half-Heusler NbFeBi | GW (G0W0 from PBE) | computed min. direct gap 1.012 eV
zinc-blende AlP, +2% biaxial strain in the (001) plane | rSCAN | computed min. direct gap 3.564 eV; vs experiment: unstrained AlP (F-43m): smallest direct gap = 3.6 eV (298 K)